Simulation summary

L11 NiCu
functional: PBEsol
mean Fermi velocity: 3.496 10⁵ m/s
Drude plasma energy (mean over directions): 5.459 eV
Drude plasma energy (in the basal plane): 5.864 eV
resistivity times mean free path, ρλ (mean over directions): 6.840 10⁻¹⁶ Ω m²
resistivity times mean free path, ρλ (in the basal plane): 5.746 10⁻¹⁶ Ω m²
resistivity times mean free path, ρλ (along c): 11.05 10⁻¹⁶ Ω m²

intermetallic Pd2In2Bi (P3m1)
functional: PBE
density: 9.640 g/cm³
mean distance to the nearest neighbour: 2.813 Å
lattice constant a: 4.661 Å
lattice constant c: 11.93 Å
mean distance from the Pd site to its first shell of neighbours: 2.930 Å

Zn2SeTe (P3m1)
functional: PBE
hole mass (harmonic mean over directions): 0.195 m_e
shear modulus (Hill average): 23.44 GPa
Young's modulus (Hill average): 60.49 GPa
elastic constant C11: 81.07 GPa
elastic constant C12: 34.89 GPa

ordered Ca0.5Sr0.5FI (R-3m)
functional: PBEsol
calculated smallest direct gap: 3.576 eV

Pt3S2Se4 (P3m1)
functional: r²SCAN+D3(BJ)-ATM
remark: doubtful: it relaxed to a cell whose proportions differ from the given one's by over 8%
calculated band gap: 0.25 eV

intermetallic TaW (Cmmm), -3.6% (100) biaxial strain
functional: EAM (force field)
remark: without LO-TO splitting
highest zone-center phonon: 206 cm-1

Ge2Ga2O5 (P-3m1), at p = 0.5 GPa
functional: LDA
electron effective mass: 0.96 m_e

intermetallic In2Cu (Fm-3m)
functional: LDA
volume: 19.5 Å³/atom

molybdenum phosphide MoP (P-6m2), uniaxial strain ∥ [11-20]: -2%
functional: MACE-MPA-0 (machine-learned potential)
lowest optical phonon at the zone centre (negative if imaginary): 203.3 cm⁻¹

yttrium thallium zinc phosphide Y3TlZnP4 (P-43m)
functional: SevenNet-0 (machine-learned potential)
formation energy: -0.76 eV/atom

scandium barium bismuth oxide ScBa2BiO6 (P4/mmm)
functional: RPBE
volume: 16.2 Å³/atom

potassium chromium tin oxide KCrSnO4 (Cc)
functional: PBE+U
volume: 18.3 Å³/atom

intermetallic IrCu (P63/mmc)
functional: SevenNet-l3i5 (machine-learned potential)
shear modulus (Hill average): 73.15 GPa
Young's modulus (Hill average): 199.0 GPa
elastic constant C11: 419.4 GPa
elastic constant C12: 230.5 GPa
elastic constant C13: 145.5 GPa
elastic constant C33: 310.3 GPa

PtPI, sheet, +1% biaxial strain in its plane
functional: PBEsol
calculated band gap: 0.52 eV

BiInO3 (R32)
functional: SevenNet-0 (machine-learned potential)
formation energy: -1.38 eV/atom

ordered Ag2Se0.5Te0.5 (Pc), at p = 0.5 GPa
functional: LDA
remark: doubtful: the gap is so narrow that the bands may be crossed or inverted
calculated smallest direct gap: 0.398 eV